Computed values

one Re atom on substrate-free monolayer 1H-WSe$_2$ with an isolated O_Se point defect in the top Se sublayer, adsorbed state for incidence from below / r²SCAN+rVV10 / q$_{Bader}$(Re) 0.44 e / Hirshfeld spin population of Re, N↑ − N↓ 0.42 Bohr magnetons / total magnetic moment 1 Bohr magnetons / r$_{min}$(Re–W) 2.23 angstrom / r$_{min}$(Re–Se) 2.35 angstrom